DFT results

The reaction SnH4(g) + H* → SnH3* + H2(g) (exchange with a surface group; the molecule's Sn atom gives one of its own H atoms to the leaving group, and takes the surface's) at a surface Si atom on Si(001)-(2×1)-H surface (2.36 nm² slab cell) was studied in transition-state theory on RPBE//r2SCAN+rVV10 (remark: not checked against measurements), where its log10 of the reaction rate per free site in s⁻¹ from the gas at 1 Torr and 400 °C equals -11.1, its log10 of the reaction rate per free site in s⁻¹ from the gas at 1 Torr and 600 °C equals -7.4, its log10 of the reaction rate per free site in s⁻¹ from the gas at 1 Torr and 800 °C equals -5.0 and its log10 of the reaction rate per free site in s⁻¹ from the gas at 1 Torr and 1000 °C equals -3.3.